DFT results

crystal, system, theory, remark, "product-complex free energy at 25 °C, referenced to the free reactants [kJ mol⁻¹]"
aqueous-phase HF attack that cleaves the Hf–O bond of the Hf-silicate model cluster Hf(OH)₃-OSi(OH)₃, "3 additional explicit H₂O, etchant at 1 mol L⁻¹, path starting with binding of the new group at the metal center", ωB97M-V/SMD//B3LYP-D4, "this method missed its lab check; includes the metal's uptake of water; the metal may hold too few waters; forms with a further bridge, which can be much lower, were left out", -70.8
H₃PO₄-induced Si–O bond rupture in aqueous solution for the borosilicate glass model SiF₃-OB(OH)₂, "3 additional explicit water molecules, 1 M etchant, associative mechanism", r²SCAN-D4/SMD//B3LYP-D4, this method missed its lab check, 7.6
cleavage of the Si–O bond by aqueous HF₂⁻ in the Si(OSiH₃)₃-OH cluster model of SiO₂, "3 additional explicit water molecules, 1 M etchant, associative mechanism", LC-ωPBE-D3(BJ)/SMD//B3LYP-D4, this method missed its lab check, 10.4
aqueous Ti-O scission with H₃PO₄ as the etching species (TiF₃-OTi(OH)₃ cluster for TiO₂), "3 additional explicit H₂O, etchant at 1 mol L⁻¹, path starting with binding of the new group at the metal center", PBE0-D3(BJ)/SMD//B3LYP-D4, "this method missed its lab check; includes the metal's uptake of water; the metal may hold too few waters; forms with a further bridge, which can be much lower, were left out", -3.1